First-principles data

HISS predicts that the PtNi6Zn2(100) surface (space group C2/m) (11.3 Å film) has a theoretical band gap E_g of 0.0 eV.

optPBE-vdW predicts that Fe substituting for Si in chalcopyrite ZnSiAs2 (space group I-42d) (1 in 8) has a total spin magnetic moment of the cell of 3.999 μB and a maximum site-projected spin moment of 3.012 μB.

vdW-DF2 gives a gallium substitutional on silicon in Rh5Ge2Si (space group Pbam) (1 in 4) a DOS within ~0.4 eV of E_F of 0.533 states/eV per atom.

GGA-PBEsol predicts that a (11-20)-oriented slab of LaAuGe (about 9 Å thick (on the ordered crystal's own axes), with Cu for the outermost Au) has a DOS within ~0.2 eV of E_F of 0.639 states/eV per atom.

r²SCAN+SOC gives a silicon substitutional on phosphorus (site 1 of 4) in Al8P5Sb3 (space group Amm2) (1 in 20) (remark: doubtful: it includes the strain energy of another functional's geometry) an energy of substitution of 2.1 eV.

HSEsol predicts that the SrBiO2Cl(010) surface (space group P2_1/m) (6.3 Å film) (remark: doubtful: it includes the strain energy of another functional's geometry) has a surface formation energy of 0.6 J/m².

mBEEF predicts that the Ag2Zn2TeO6(010) surface (space group C2/m) (13.8 Å film) has a conduction band minimum below the vacuum level of 4.1 eV.

PET-OMat-S (machine-learned potential) gives the In4N3As(11-20) surface (space group P3m1) (9.2 Å film) a surface formation energy of 0.6 J/m².

LDA predicts that a neutral Al vacancy (next to 11 Al and 1 In) in InAl8 (space group I4/mmm) (27-atom cell, Al-rich) (remark: doubtful: it includes the strain energy of another functional's geometry) has a formation energy E_f of 0.4 eV.

r²SCAN+SOC predicts that the ScHfIr2(110) surface (space group P4/mmm) (4.4 Å film) has a theoretical band gap E_g of 0.0 eV.

r²SCAN+rVV10 predicts that a silicon substitutional on aluminum in In2AlPSb2 (space group I-4m2) (1 in 5) (remark: doubtful) has an energy of substitution of 1.5 eV.

HSE06 predicts that a neutral W vacancy in W2Mo13 (space group P-1) (30-atom cell, Mo-rich) (remark: doubtful: it includes the strain energy of another functional's geometry) has a formation energy E_f of 3.9 eV.

GGA-PBEsol predicts that Mg8Si3GeO16 (space group Pm) has a conduction-band effective mass of 0.43 m_e.

GGA-PBEsol gives a neutral As-on-Ag antisite in Ca2Pd3AgAs4 (space group P-4m2) (40-atom cell) a DOS within ~0.4 eV of E_F of 0.358 states/eV per atom.

r²SCAN gives a silver substitutional on magnesium in MgIn2O4 (space group Imma) (1 in 4) an a of 6.247 Å, a b-axis lattice constant of 6.388 Å, a c-axis length of 8.990 Å, a mean dopant–neighbour distance over the 6 closest atoms of 2.294 Å and a ΔV_atom/V_atom of 2.213 %.

HLE17 gives Sc8As4S3 (space group C2/m) a DOS within ~0.4 eV of E_F of 0.538 states/eV per atom.

HSE06 predicts that Mg2NiBr6 (space group C2/m) has a theoretical ε(lowest unoccupied) − ε(highest occupied) of 3.544 eV and a maximum site-projected spin moment of 1.613 μB.

r²SCAN predicts that HfTi2O (space group Cmmm) has a volume of 14 Å³/atom.

r²SCAN+SOC predicts that the Rh2WO6(001) surface (space group P4_2/mnm) (13.5 Å film) has a VBM depth below vacuum of 4.3 eV.

vdW-DF-C09 gives a 2D sheet of InCrS3 a conduction band minimum below the vacuum level of 4.9 eV.

r²SCAN gives a gold substitutional on platinum (next to 3 Ca, 4 Pt, 3 Sn and 1 Y) in CaYPt4Sn2 (space group P-6m2) (1 in 16) a DOS within ~0.4 eV of E_F of 0.441 states/eV per atom.

r²SCAN predicts that the (10-10) surface of FePt5 (space group P-62m) (12.4 Å film) has an electron work function of 5.2 eV.

GGA-PBEsol predicts that HfTiZr2Co2Si4 (space group C222) (remark: doubtful: it relaxed to a cell whose proportions differ from the given one's by over 8%) has a DOS within ~0.4 eV of E_F of 0.833 states/eV per atom, a spin polarization near the Fermi level of 13.68 %, a Hill shear modulus of 47.07 GPa, a Hill Young's modulus E_H of 128.1 GPa, a highest zone-center phonon frequency of the computed cell of 513.2 cm⁻¹ and a maximum site-projected spin moment of 0.710 μB.

GGA-PBEsol predicts that the LaRhPdP2(100) surface (space group P4/nmm) (4.2 Å film) has a surface formation energy of 1.3 J/m².

GGA-PBEsol predicts that an oxygen substitutional on fluorine (site 1 of 3) in SrMnF5 (space group C2/c) (1 in 20) (remark: not the ground state) has a total spin magnetic moment of the cell of 15 μB and a maximum site-projected spin moment of 3.294 μB.

BLYP+SOC gives the MnFe3Ni2(001) surface (space group C2/m) (5.2 Å film) a DOS within ~0.2 eV of E_F of 0.988 states/eV per atom, a maximum site-projected spin moment of 3.408 μB and a largest single-atom μ_orb (magnitude) of 0.067 μB.

HSE06 predicts that a (0001) film of Zr3In (about 10 Å thick, with Pb for the outermost In) has an electron work function of 4.1 eV.

PBEsol+SOC gives a cobalt substitutional on nickel in CuNiIrS4 (space group Imma) (1 in 4) a DOS within ~0.4 eV of E_F of 0.516 states/eV per atom.

GGA-PBEsol gives a neutral Pd vacancy in Y4Rh3Pd (space group P4/mmm) (32-atom cell) a DOS within ~0.4 eV of E_F of 0.524 states/eV per atom.

HSE06 gives a silver substitutional on mercury (site 1 of 3) in wattersite CrHg5O6 (1 in 10) a theoretical largest gap near E_F of 1.497 eV, a theoretical ε(lowest unoccupied) − ε(highest occupied) of 1.497 eV, a total spin magnetic moment of the cell of 1 μB and a maximum site-projected spin moment of 0.468 μB.

Experimentally, undoped MgSiP2 (chalcopyrite, I-42d) has a band gap of 2.03 eV. GGA-PBEsol predicts that a molybdenum substitutional on magnesium in chalcopyrite MgSiP2 (1 in 16) (remark: doubtful) has a theoretical largest gap near E_F of 0.699 eV.

rVV10 gives a neutral Te-on-Ti antisite in TiTe2 (space group R-3m) (36-atom cell, Ti-rich) (remark: doubtful: it relaxed to a cell whose proportions differ from the given one's by over 8%) a formation energy E_f of 3.9 eV.